Calculated properties

| Crystal | Symmetry | Case | Method | Remark | Result |
|---|---|---|---|---|---|
| InN | P63mc | Y on In's site at the I1 stacking fault on (0001), charge 0 | r²SCAN | not checked against measurements | segregation energy (on the site nearest the fault plane, negative if bound) 0.004 eV; segregation energy (on the lowest site near the fault, negative if bound) 0.002 eV; change in the fault energy per 1% of sites (estimated for a dilute random solution) 1.4 mJ/m² |
| single aluminum atom substituted into the rhodium lattice 4.0 Å beneath the (110) face | - | - | r2SCAN+rVV10 on rescaled rev-vdW-DF2 geometries | the same calculation in rev-vdW-DF2 missed its lab check on pure metals; reference state: run without spin, though it may be magnetic | segregation energy (from the like site 5.2 Å deep, negative if this site is favored) -0.05 eV |